crystal	symmetry	system	functional	remark	result
ordered MgScMo0.5W0.5O4	C2/m	P = 15 GPa	DFT-r2SCAN	not the ground state	largest spin moment on one atom 1.402 μB
ordered Zr0.5Ti0.5Au4	P4/m	-	DFT-r2SCAN	doubtful	density of states within about 0.2 eV of the Fermi level 0.474 states/eV per atom
CsZnInBr4Cl2	C2	-	DFT (LDA)	-	computed band gap 2.80 eV
BiSbSSe2	Cm	-	r2SCAN+D3(BJ)	-	mean distance from Se to its 3 nearest neighbours 2.854 Å
Ti2IrSi2	Immm	-	DFT-PBEsol	-	volume 14.5 Å³ per atom
BaAl2Se4	Cccm	in the unit cell of BaAl2S4	DFT-PBEsol	-	computed smallest direct gap 2.759 eV
ordered SrAgP0.5As0.5	P-6m2	-	DFT-PBEsol	-	shear modulus (Hill average) 37.25 GPa; Young's modulus (Hill average) 92.50 GPa; elastic constant C11 140.7 GPa; elastic constant C12 51.61 GPa; elastic constant C13 29.05 GPa; elastic constant C33 72.79 GPa
PdPt7In4	P-1	-	DFT-r2SCAN	-	computed band gap 0.00 eV
Sc2SbBi	P6_3/mmc	-	r2SCAN+SOC	-	density of states within about 0.2 eV of the Fermi level 0.207 states/eV per atom
Ca3In3S3ICl2	Cm	-	r2SCAN+rVV10	-	volume 29.3 Å³ per atom
CuO	P42/mmc	+1.2% uniaxial strain along [001]	DFT-PBEsol	-	density of states within about 0.2 eV of the Fermi level 0.553 states/eV per atom; mean Fermi velocity 3.019 10⁵ m/s; Drude plasma energy (mean over directions) 3.688 eV; Drude plasma energy (in the basal plane) 3.076 eV; Drude plasma energy (along c) 4.678 eV; resistivity times mean free path, ρλ (mean over directions) 11.86 10⁻¹⁶ Ω m²
MnCoNi3	Cm	-	PBEsol+DMFT	-	computed band gap 0.00 eV
Na2ZnSiS2Se2	Fmm2	ε_biax = +1.2% in the (010) plane	DFT-r2SCAN	without LO-TO splitting	top optical phonon 480 cm⁻¹
ordered Ga0.5Al0.5N	P3m1	ε_biax = -1.2% in the (10-10) plane	BEEF-vdW	-	volume 11.1 Å³ per atom
Zn6SeTe5	R3	-	vdW-DF3-opt2	-	mean electron mass 0.09 electron masses
NbRu3	I4/mmm	-	SevenNet-0 (machine-learned potential)	-	energy of formation -0.12 eV per atom